Compound  Symmetry  Case  Theory  Calculated Eg [eV]
RbAlSe2O8  P-3m1  at 8 GPa  RS-DDH  7.12
InBi (indium monobismuthide)  P-6m2  -2% uniaxial strain along [0001]  GGA-PBEsol  0.00